Compound	Symmetry	Case	Functional	Remark	Result
ZrTiO4	P21/m	at 5 GPa	GGA-PBE	doubtful	hole mass (harmonic mean over directions) 2.381 m_e
monoclinic ordered In$_{0.75}$Al$_{0.25}$N	Pm	under uniaxial strain of +1% in the [100] direction	r²SCAN	-	hole mass (harmonic mean over directions) 0.268 m_e; energy relative to the unstrained cell 0.954 meV/atom; uniaxial stress, positive in tension 2.305 GPa
monoclinic ordered Ge$_{0.5}$Si$_{0.5}$O$_{2}$	P2$_{1}$	4 GPa	GLLB-SC	doubtful	hole mass (harmonic mean over directions) 3.439 m_e
rhombohedral ScAlBi$_{2}$	R3m	-	GGA-PBE	-	hole mass (harmonic mean over directions) 0.228 m_e
CuGaW2O8	C2/c	+2% biaxial strain in the (100) plane, other dimensions held	r²SCAN	doubtful	hole mass (harmonic mean over directions) 2.970 m_e
Al4SbAs3	P-43m	-	GGA-PBEsol	-	hole mass (harmonic mean over directions) 0.188 m_e; shear modulus (Hill average) 35.64 GPa; Young's modulus (Hill average) 89.99 GPa; elastic constant C11 96.12 GPa; elastic constant C12 46.68 GPa
monoclinic Y$_{2}$C$_{2}$N$_{4}$O	C2/c	(001) plane strained biaxially by +1%, remaining dimensions unchanged	GGA-PBE	doubtful	hole mass (harmonic mean over directions) 1.596 m_e
hexagonal WMoSe$_{2}$Te$_{2}$	P$\bar{6}$m2	-	GGA-PBE	-	hole mass (harmonic mean over directions) 0.634 m_e